DFT results

Calculations on B31 manganese monophosphide(001) surface (11.7 Å slab) with DFT-PBE yield a mean distance to the nearest neighbour of 2.277 Å, a distance between the film's outermost nuclei of 10.96 Å and a shortest distance between two atoms of 2.256 Å.
With DFT-PBEsol, we obtain for Ni2GaSb(100) surface (space group Pmn21, orthorhombic) (7.3 Å slab) a mean distance to the nearest neighbour of 2.406 Å, a distance between the film's outermost nuclei of 6.592 Å and a shortest distance between two atoms of 2.367 Å.
Calculations on a free-standing 2D crystal of 1T-platinum(IV) selenide (space group P-3m1, trigonal) (1 layer thick) with PBE+D3(BJ) yield a mean distance to the nearest neighbour of 2.517 Å, a height between the outermost atoms of 2.650 Å and a lattice constant a of 3.707 Å.
Calculations on the (110) surface plane of zinc monoxide (ZnO) (space group F-43m, cubic) (6.4 Å slab) with DFT-r2SCAN yield a mean distance to the nearest neighbour of 1.904 Å, a distance between the film's outermost nuclei of 4.855 Å and a shortest distance between two atoms of 1.859 Å.
Calculations on RbBSe3(010) surface (space group P21/c, monoclinic) (6.1 Å slab) with DFT-PBEsol yield a mean distance to the nearest neighbour of 2.310 Å, a distance between the film's outermost nuclei of 4.031 Å and a shortest distance between two atoms of 2.038 Å.
With DFT-PBE, we obtain for a (11-20) thin film of niobium(III) nitride (NbN) (thickness ≈ 9 Å, Ta substituted for the outermost Nb) a mean distance to the nearest neighbour of 2.155 Å, a height between the outermost atoms of 7.200 Å and a distance from a replaced site to the nearest atom of the rest of the film of 2.051 Å.
Calculations on the (111) surface of PtCu3 (space group Pm-3m) (8.6 Å film) with DFT-PBE yield a mean distance to the nearest neighbour of 2.605 Å, a distance between the film's outermost nuclei of 6.436 Å and a shortest distance between two atoms of 2.597 Å.
Calculations on the (100) surface plane of zirconium titanate (ZrTiO4) (space group I-4m2, tetragonal) (5.9 Å slab) with DFT-PBE yield a mean distance to the nearest neighbour of 1.908 Å, a distance between the film's outermost nuclei of 4.875 Å and a shortest distance between two atoms of 1.757 Å.
With DFT-PBE, we obtain for zinc blende aluminium antimonide(110) surface (17.6 Å slab) a mean distance to the nearest neighbour of 2.688 Å, a distance between the film's outermost nuclei of 15.96 Å and a shortest distance between two atoms of 2.666 Å.
With DFT-PBEsol, we obtain for the (100) surface of Cu2Sb-type MnAlGe (space group P4/nmm) (3.8 Å film) a mean distance to the nearest neighbour of 2.498 Å, a distance between the film's outermost nuclei of 2.621 Å and a shortest distance between two atoms of 2.492 Å.
With DFT-PBEsol, we obtain for Ge5C3(010) surface (space group Cm, monoclinic) (6.7 Å slab) a mean distance to the nearest neighbour of 1.855 Å, a distance between the film's outermost nuclei of 6.926 Å and a shortest distance between two atoms of 1.313 Å.
Calculations on a free-standing 2D crystal of tin(II) oxide (SnO) (space group Pmn21, orthorhombic) (4L) with rev-vdW-DF2 yield a mean distance to the nearest neighbour of 2.149 Å, a height between the outermost atoms of 20.39 Å and a mean spacing of the layers of 5.901 Å.